Calculated properties

When the reaction Al-O + HF → Al-F + H-O of one molecule with one Al-O bond in MgAl2O4 glass (at one 1.76 Å bond picked for a low transition state, with the attacked Al bonded to 4 O, and the leaving O to 2 Al and 1 Mg at angles of 109° and 151° to the bond, before the molecule comes) is calculated with r²SCAN+rVV10 (remark: a learned potential made the glass), the net Bader charge of the aluminum atom under attack is 2.48 e and the partial charge (Bader) on the leaving O is -1.66 e.
We ran r²SCAN+rVV10 on the reaction Al-N + CH3OH → Al-OCH3 + H-N of one molecule with one Al-N bond in AlN glass (at one 1.89 Å bond picked as typical, with the attacked Al bonded to 4 N, and the leaving N to 4 Al at angles of 100°, 121° and 122° to the bond, before the molecule comes) (remark: a learned potential made the glass) and found that its net Bader charge of the aluminum atom under attack is 2.42 e and its partial charge (Bader) on the leaving N is -2.39 e.